First-principles data

formula & space group & functional & optical dielectric constant calculated with r2SCAN & expt. \\
\hline
Hg2SbTe4Tl & R-3m, No. 166 & DFT (r2SCAN) & 17.15 & - \\
B2C2Mg & Pnnm, No. 58 & DFT (r2SCAN) & 7.70 & - \\
BeB2O4 & I-4 & DFT (r2SCAN) & 2.98 & - \\
Ba2CdP2 & Cmc21, No. 36 & DFT (r2SCAN) & 8.74 & - \\
AgBiS2 & R-3m, No. 166 & DFT (r2SCAN) & 14.08 & - \\
InNaS2 & R-3m, No. 166 & DFT (r2SCAN) & 5.35 & - \\
Cl2Pd & C2/m, No. 12 & DFT (r2SCAN) & 4.71 & - \\
AlLi3S4Zn & P21, No. 4 & DFT (r2SCAN) & 4.15 & - \\
FO7Ta3 & Cmmm, No. 65 & DFT (r2SCAN) & 5.19 & - \\
garnet-type Na3O12Sc2V3 & - & DFT (r2SCAN) & 3.78 & - \\
MgO4Tl2 & P4122, No. 91 & DFT (r2SCAN) & 6.39 & - \\
α-Br3CsPb & - & DFT (r2SCAN) & 4.28 & - \\
Br4Ca2Cl3Cs3 & I4/mmm, No. 139 & DFT (r2SCAN) & 2.62 & - \\
CaCl5RbSr & Ima2, No. 46 & DFT (r2SCAN) & 2.82 & - \\
B1 FLi & - & DFT (r2SCAN) & 1.99 & electronic permittivity = 1.9 (table mostly at 300 K) \\
BLaO5Si stillwellite & P3121, No. 152 & DFT (r2SCAN) & 3.29 & - \\
Na2PdS2 & Cmc21 & DFT (r2SCAN) & 6.01 & - \\
CaF6NaY & P3, No. 143 & DFT (r2SCAN) & 2.28 & - \\
H3O3Sc & R-3, No. 148 & DFT (r2SCAN) & 3.13 & - \\
Be2O5Sr3 & P21/c, No. 14 & DFT (r2SCAN) & 3.18 & - \\
Bi2Br3CuO2 & Cmcm, No. 63 & DFT (r2SCAN) & 5.84 & - \\
CaCu2S2 & P-3m1, No. 164 & DFT (r2SCAN) & 7.29 & - \\
Cs2AgBiF6 & Fm-3m & DFT (r2SCAN) & 2.80 & - \\
K2P4S11 & C2 & DFT (r2SCAN) & 4.65 & - \\